At the TASK level, nitrogen on the oxygen site with added hydrogen near the interface of a-HfO₂ on a-In₂O₃ (2.3 Å deep in a-In₂O₃, measured from interface 1) (remark: one site in one model; the glass itself may hold the carrier; the passivant doesn't stay bonded at the defect; includes a wider rearrangement of the stack; its depth differs with its charge; the same calculation in HSE06 missed its lab check) shows an E(+6/0) − EV, with EV of amorphous In₂O₃ of 1.04 eV.